DFT results

* Sb_Ta in a-Ru₅₀Ta₅₀, mean across local environments, one per site: RPBE on r2SCAN geometries (remark: the same calculation in r2SCAN missed its lab check; a learned potential made the glass; only 1 site gave a value; sites were chosen for an easy hop of the host's atom) Ea(vacancy hop) − Ea(Ta self-hop), from barrier difference minus vacancy binding -1.21 eV
* Re_Ta in a-Ir₄₅Ta₅₅, mean across local environments, one per site: RPBE on r2SCAN geometries (remark: the same calculation in r2SCAN missed its lab check; a learned potential made the glass; only 2 sites gave a value; sites were chosen for an easy hop of the host's atom) Ea(vacancy hop) − Ea(Ta self-hop), from barrier difference minus vacancy binding 1.28 eV